| crystal | symmetry | system | theory | remark | lowest resonant phonon-scattering frequency (sharp or broad, from the scattering phase shifts) [THz] |
|---|---|---|---|---|---|
| GaAs | - | hafnium substituting for gallium (HfGa), net charge +1 e | HSE06 (partly with r²SCAN force constants) + T-matrix | not checked against measurements; the defect's scattering is probably a little low; a charged defect's resonance can depend on the cell's size; from a small supercell, whose images affect the defect strongly | 1.8 |
| AlN | - | titanium substituting for aluminum (TiAl), q = -1, spin state 2S = 2 | HSE06 (partly with r²SCAN force constants) + T-matrix | not checked against measurements; the defect's scattering is probably a little low; a charged defect's resonance can depend on the cell's size; leaves out scattering by the defect's spin or reorientation | 3.4 |
| 3C-SiC | F-43m | interstitial Al, charge +3 | HSE06 (partly with r²SCAN force constants) + T-matrix | not checked against measurements; the defect's scattering is probably a little low; a charged defect's resonance can depend on the cell's size | 10 |
| wurtzite BeO | P6_3mc | hydrogen substituting for oxygen (HO), charge state -1, H relaxed off-center, resembling an interstitial–vacancy pair | HSE06 (partly with r²SCAN force constants) + T-matrix | not checked against measurements; the defect's scattering is probably a little low; a charged defect's resonance can depend on the cell's size | 7.8 |